DFT results

BN (boron nitride) (space group P-6m2), atomically thin sheet, number of layers: 1 by HSE06 hybrid DFT => electron affinity χ 1.00 eV; vs experimental value: BN (cubic, F-43m): electron affinity = -0.3 eV
Bi2OS2 (space group P4/nmm), atomically thin sheet, 2L by HSE06@PBE => electron affinity χ 4.34 eV
MgTiO3, (0001) film, about 9 Å thick, with Sr for the outermost Mg by DFT (PBEsol) => electron affinity χ 0.67 eV
ordered Al0.5Ga0.5Cl3 (space group C2), atomically thin sheet, 2L by DFT-LDA => electron affinity χ 4.40 eV
ordered In0.5Ga0.5Se (space group P-3m1), atomically thin sheet, 3L by PBEsol+D3(BJ) (remark: doubtful) => electron affinity χ 4.64 eV
ordered SnS0.5Se0.5 (space group Amm2), atomically thin sheet, 4L by HSE06@PBE (remark: doubtful) => electron affinity χ 3.28 eV
monoclinic HfO2 (space group P21/c), (001) surface, 7.9 Å film by DFT-LDA => electron affinity χ 3.30 eV; vs experimental value: HfO2 (phase not stated): electron affinity = 2.7 eV
ordered Sr0.5Ba0.5H2 (space group P4/mmm), (101) slab, slab thickness = 3.5 Å by DFT (PBE) => electron affinity χ 1.89 eV
ordered Ge0.25Si0.75 (space group P2_1/m), (010) slab, H-capped slab of thickness 5.8 Å by RPBE => electron affinity χ 2.99 eV
Al2O3 (aluminium oxide) (space group R-3), (11-20) slab, slab thickness = 7.3 Å by DFT (PBE) => electron affinity χ 3.73 eV; vs experimental value: Al2O3 (phase not stated): electron affinity = 1.92 eV
SnBiSbS4, Bi_Sb⁰ in a sheet, calculated in a cell of 28 atoms by DFT-LDA (remark: doubtful) => electron affinity χ 5.45 eV
gallium aluminum sulfide (GaAlS3) (space group C2/m), (100) slab, slab thickness = 15.1 Å by HSE06@PBE => electron affinity χ 4.34 eV